## reaction Ir(MeCp)* → Ir(cyclo[C(CH2)CHCHCHCH])* + H* on Ir(100)
optB88-vdW//rev-vdW-DF2 results
remark: this method puts whole depositions too far uphill; an adsorbate's ring lies on the surface, and has nearly left its metal
reaction energy E_rxn, non-interacting separate adsorbates: -0.38 eV

## adsorbed SiH2I2 → adsorbed SiHI2 + adsorbed H on Co/Si-terminated CoSi(100) bearing 3.2 Me-amd ligands per nm², 1.56 nm² cell, Me-amd: N,N'-dimethylacetamidinate
r2SCAN+rVV10//rev-vdW-DF2 results
remark: not checked against measurements; it may split as it lands; the layer rearranges into a lower form than its reference; the layer has a lower arrangement that the search missed; the slab's lower magnetic state isn't used
reaction energy E_rxn, non-interacting separate adsorbates: -1.10 eV

## α-cristobalite SiO2(101) with a single-silanol density of 4.9 nm⁻², reaction O-Zr(NMe2)3* + N2H4 → O-Zr(NMe2)2(NHNH2)* + HNMe2 (co-reactant's ligand exchange; following O-H* + Zr(NMe2)4 → O-Zr(NMe2)3* + HNMe2; the grafted Zr is bonded to one O and one OH of the surface), simulation cell of area 1.63 nm²
r2SCAN+rVV10 results
remark: not checked against measurements; other bonds change too; the starting surface has a lower form
final-state energy with the by-product desorbed, referenced to the isolated reactants: -0.40 eV
reaction energy from isolated reactants to adsorbed products (before desorption): -1.00 eV
gaseous product desorption energy: 0.60 eV

## Si52N56H16 supercell representing Si-rich amorphous SiN:H with 13 at% H, reaction Si-N + HBr → Si-Br + H-N of one molecule with one Si-N bond, at one 1.73 Å bond picked as typical, with the attacked Si bonded to 1 H and 3 N, and the leaving N to 1 H and 2 Si at angles of 107° and 149° to the bond
r2SCAN+rVV10 results
remark: this method missed its lab check on reaction energies; the glass is a bond-switching model; the molecule falls apart with no barrier; the attacked bond doesn't fully break
E(product) − E(empty glass) − E(free molecule): -0.08 eV

## elementary step Ti(CH3)Cl3* → TiCl3* + CH3* on Ti5Si3(0001) with mixed Si/Ti termination
rev-vdW-DF2 results
remark: this method puts whole depositions too far uphill; the program warned about an electronic state
reaction energy E_rxn, non-interacting separate adsorbates: -1.97 eV

## Al(CH3)2ClF* + ZrF3* → Zr(CH3)F3* + Al(CH3)ClF* over Al-terminated ZrAl3(110) in the D0_23 structure
rev-vdW-DF2 results
remark: this method puts whole depositions too far uphill
reaction energy E_rxn, non-interacting separate adsorbates: -0.79 eV

## reaction Ru(PhEt)(chd)* + O* → Ru(chd)* + cyclo[C(CH2CH3)CH(O)CHCHCHCH]* on Ru(10-11), PhEt: ethylbenzene, chd: 1,3-cyclohexadiene
RPBE//rev-vdW-DF2 results
remark: this method puts whole depositions too far uphill; an adsorbed state has a lower form, perhaps behind a barrier; an adsorbate's ring lies on the surface, and has nearly left its metal
reaction energy E_rxn, non-interacting separate adsorbates: -0.81 eV

## F-terminated m-ZrO2(-111) (18.0 F nm⁻²), ligand transfer F* + HCOOH → HCOO* + HF, which hands HCOO to a top Zr atom (originally bonded to 5 F and 3 O), cell area 1.33 nm²
RPBE//r2SCAN+rVV10 results
remark: not checked against measurements; the product has a lower form; the starting site has a lower form; the surface is metastable, as it has a lower form
energy change of reaction, separated reactants to products after desorption: 0.99 eV
E_des of the gaseous product: 0.12 eV

## *O3 → *O2 + *O on Rh(211) predosed with oxygen to 7.5 atoms nm⁻², A = 1.07 nm²
rev-vdW-DF2 results
remark: not checked against measurements; a stray imaginary mode, so a lower structure may lie near; an adsorbed state may be short-lived; it may split as it lands
reaction energy E_rxn, non-interacting separate adsorbates: -1.88 eV

## amorphous SiOₓ with x = 1.5 (modelled as Si44O66), reaction Si-O + HCl → Si-Cl + H-O of one molecule with one Si-O bond, at one 1.63 Å bond picked for a low product, with the attacked Si bonded to 4 O, and the leaving O to 2 Si at an angle of 153° to the bond
r2SCAN on r2SCAN+rVV10 geometries results
remark: the same calculation in r2SCAN+rVV10 missed its lab check on reaction energies; the glass is a bond-switching model
E(product) − E(empty glass) − E(free molecule): 0.04 eV

## reaction Si3H8(a) + Br(a) → SiH3SiH2SiH2(a) + HBr(a) on Si-terminated (112) tetragonal MoSi2 precovered to 6.5 Br per nm², A = 1.24 nm²
r2SCAN+rVV10//rev-vdW-DF2 results
remark: not checked against measurements; the surface itself rearranges; the layer rearranges into a higher form than its reference, and a lower one may exist; the layer has a lower arrangement that the search missed
reaction energy E_rxn, non-interacting separate adsorbates: 0.98 eV

## reaction Al(C2H5)(Cp)* → Al(Cp)* + C2H5* on Al-terminated Ni2Al3(10-11)
rev-vdW-DF2 results
remark: this method puts whole depositions too far uphill; an adsorbate's ring lies on the surface, and has nearly left its metal
reaction energy E_rxn, non-interacting separate adsorbates: -0.10 eV

## SiI* dissociation to I* and Si* on CoSi2(110) with mixed Co/Si termination
optB88-vdW//rev-vdW-DF2 results
remark: not checked against measurements
reaction energy E_rxn, non-interacting separate adsorbates: 0.00 eV

## InGaZnO4 with an amorphous structure, reaction In-O + H2S → In-SH + H-O of one molecule with one In-O bond, lowest of all such bonds tested
r2SCAN on r2SCAN+rVV10 geometries results
remark: the same calculation in r2SCAN+rVV10 missed its lab check on reaction energies; a learned potential made the glass; the search is unsure in glasses with a metal; the attacked bond doesn't fully break
E(product) − E(empty glass) − E(free molecule): 0.03 eV

## amorphous Si3N4 surface with 4.3 F/nm² and 4.3 NH/nm², etch step (*N)3SiF + Cl(g) → (*N)2SiClF + *N• (Cl• breaking the Si-N back bond, from the Si side), r(Si–F) 1.58 Å, r(Si–N) 1.73, 1.77 and 1.80 Å in the initial state, scission of the 1.80 Å bond, 1.16 nm² cell
rev-vdW-DF2//r2SCAN+rVV10 results
remark: not checked against measurements; its edge-sharing tetrahedra may be unusually reactive; one patch of a glass that a learned potential made; one site of one small amorphous model; the surface is metastable, as it has a lower form; without the halogen atom's spin-orbit coupling
product energy relative to the separated reactants: -1.32 eV

## the reaction AlH2(N(CH3)3)* → AlH(N(CH3)3)* + H* on Al/Cu-terminated θ-CuAl2(101)
r2SCAN+rVV10//rev-vdW-DF2 results
remark: this method puts whole depositions too far uphill
reaction energy E_rxn, non-interacting separate adsorbates: -0.39 eV

## the reaction Sc(Cp)* → Sc(cyclo[CCHCHCHCH])* + H* on Al/Sc-terminated Al3Sc(111) precovered with 6.9 Sc per nm², 1.16 nm² cell
RPBE//rev-vdW-DF2 results
remark: this method puts whole depositions too far uphill; the program warned about an electronic state
reaction energy E_rxn, non-interacting separate adsorbates: -0.44 eV

## reaction SiH2I2* → SiHI2* + H* on Si-terminated MnP-type RhSi(011) (axes b < a < c) precovered with 4.4 CH2CHCH2 per nm², A = 1.58 nm²
r2SCAN+rVV10//rev-vdW-DF2 results
remark: not checked against measurements; the layer rearranges into a higher form than its reference, and a lower one may exist
reaction energy E_rxn, non-interacting separate adsorbates: -0.92 eV

## reaction Al(N(CH3)2)(Me-amd)* → Al(N(CH3)2)* + Me-amd* on Al-terminated NiAl(100), Me-amd: N,N'-dimethylacetamidinate
r2SCAN+rVV10//rev-vdW-DF2 results
remark: this method puts whole depositions too far uphill
reaction energy E_rxn, non-interacting separate adsorbates: -0.08 eV

## otherwise uncovered (110) surface of GaSb, reaction SH* → S* + H* (decomposition of an adsorbed fragment; the group's H moves to a surface Sb atom that is three or more bonds from its site, and its S atom bonds to a surface Sb atom that is bonded to its site) at two bonded surface atoms (Ga-SH and Sb-H), surface supercell of 1.58 nm²
RPBE//r2SCAN+rVV10 results
remark: not checked against measurements
E_rxn: 1.50 eV
ΔEr (product at best site found): 0.65 eV

## cyclo[C(CH3)(SiI2)CHCHCHCH]* dissociation to cyclo[C(CH3)(SiI)CHCHCHCH]* + I* over the Sc/Si-terminated (010) surface of ScSi (indexed with c < a < b)
r2SCAN+rVV10//rev-vdW-DF2 results
remark: not checked against measurements; a pose with a barely broken bond is lower
reaction energy E_rxn, non-interacting separate adsorbates: -0.78 eV

## La2Si2O7 with an amorphous structure, reaction La-O + H2S → La-SH + H-O of one molecule with one La-O bond, attack at the La of one LaO6 unit, on a typical 2.43 Å bond whose leaving O is linked to 1 Si and 2 La at 116° and 136° to it
PBE0-D3(BJ) on r2SCAN+rVV10 geometries results
remark: the same calculation in r2SCAN+rVV10 missed its lab check on reaction energies; a learned potential made the glass; other bonds change too; the search is unsure in glasses with a metal; the attacked bond doesn't fully break
E(product) − E(empty glass) − E(free molecule): 1.20 eV

## the reaction HCN* → CH* + N* on Si-terminated NbSi2(10-12) precovered with 3.9 Cl per nm², 1.53 nm² cell
optB88-vdW//rev-vdW-DF2 results
remark: not checked against measurements
reaction energy E_rxn, non-interacting separate adsorbates: -1.05 eV

## a-Ta2O5 with 4.7 OH/nm², reaction O-H* + O-AlMe2* → (O)2AlMe* + CH4 (later ligand exchange; following O-H* + AlMe3 → O-AlMe2* + CH4; the grafted Al is bonded to one O and one OH of the surface), surface supercell of 1.27 nm²
RPBE//r2SCAN+rVV10 results
remark: not checked against measurements; one patch of a glass that a learned potential made
reaction energy to the separated products: -0.45 eV
reaction energy to separated products at the most favorable site found: -1.05 eV
ΔE(ads. products), pre-desorption reaction energy: -0.36 eV
product desorption energy: -0.09 eV